Computed values

compound; space group; system; method; result; experiment
ordered In₀.₅Ga₀.₅As; No. 156; same cell size and shape as InGaSb₂; M06-SX; theoretical band gap 0.0 eV; unstrained In0.5Ga0.5As (alloy, F-43m): band gap = 0.75 eV
VNiSi; Imma; -; rev-vdW-DF2; formation energy -0.5 eV/atom; -
Al2 Ta1; No. 191; -; TM; theoretical band gap 0.0 eV; -
ordered Si₀.₅Ge₀.₅; No. 164; -; HSE06; theoretical band gap 0.8 eV; Si0.5Ge0.5 (alloy, amorphous): optical gap = 1.45 eV (film, hydrogenated a-Si,Ge:H, about 50 at.% Ge, glow discharge, Tauc plot)